Computed values

With LDA, we obtain for SrCaCl2Br2 (P-1) (remark: doubtful: it includes the strain energy of another functional's geometry) a formation energy of -2.53 eV/atom.
With r²SCAN, we obtain for As1 Br3 Ca3 (No. 221) a formation energy of -2.13 eV/atom.
With r²SCAN+rVV10, we obtain for Al8 Au1 Pt3 (No. 221) a formation energy of -0.82 eV/atom.
With r²SCAN+rVV10, we obtain for F5 Sr1 Ti1 (No. 15) a formation energy of -3.93 eV/atom.
With PBEsol, we obtain for Al3 Ca1 Zn1 (No. 107) a formation energy of -0.27 eV/atom.
With r²SCAN+rVV10, we obtain for Al2 Ga2 S7 Sr1 (No. 2) a formation energy of -1.34 eV/atom.
Calculations on BaSrPdMg (R3m) with r²SCAN+SOC yield a formation energy of -0.34 eV/atom.
With r²SCAN, we obtain for Sr4La2AlInO2 (I4/mmm) a formation energy of -1.42 eV/atom.
With BEEF-vdW, we obtain for B4 Mo2 Sc1 (No. 71) a formation energy of -0.68 eV/atom.
Calculations on Ca1 Li1 Sb1 (No. 139) with PBEsol yield a formation energy of -0.82 eV/atom.
Calculations on Pt2 Si3 (No. 194) with HSE06 yield a formation energy of -0.61 eV/atom.
With PBEsol, we obtain for Ga1 Ir2 Ni1 (No. 123) a formation energy of -0.18 eV/atom.
Calculations on Ge1 O2 Sn1 Sr6 (No. 225) with MACE-MPA-0+D3(BJ) (machine-learned potential) yield a formation energy of -1.61 eV/atom.
With HSE06, we obtain for Nb2 Si6 Ta1 (No. 21) (remark: doubtful: it includes the strain energy of another functional's geometry) a formation energy of -0.60 eV/atom.
With r²SCAN, we obtain for Cd3 Hg2 S6 Zn1 (No. 156) a formation energy of -0.63 eV/atom.
Calculations on Ge4 Mn1 (No. 229) with r²SCAN (remark: doubtful) yield a formation energy of 0.23 eV/atom.
Calculations on Ag1 In1 Se1 Te1 (No. 24) with r²SCAN+D3(BJ) (remark: doubtful: it includes the strain energy of another functional's geometry) yield a formation energy of -0.41 eV/atom.
Calculations on Pd5 Si4 Ti1 (No. 123) with HSE06 yield a formation energy of -0.45 eV/atom.
With LDA, we obtain for Br1 C3 N1 (No. 11) (remark: doubtful: it relaxed to a cell whose proportions differ from the given one's by over 8%) a formation energy of 0.76 eV/atom.
With SCAN, we obtain for Rh1 Ta1 (No. 129) a formation energy of -0.47 eV/atom.
Calculations on As2 Mg1 (No. 98) with PBEsol yield a formation energy of -0.30 eV/atom.
Calculations on ordered WTe<sub>0.25</sub>Se<sub>1.75</sub> (No. 8) with LDA (remark: doubtful: it includes the strain energy of another functional's geometry) yield a formation energy of -0.52 eV/atom.
With r²SCAN, we obtain for Al3 Ga4 N1 P6 (No. 160) a formation energy of -0.55 eV/atom.
Calculations on Ga1 H3 (No. 71) with LDA yield a formation energy of 0.23 eV/atom.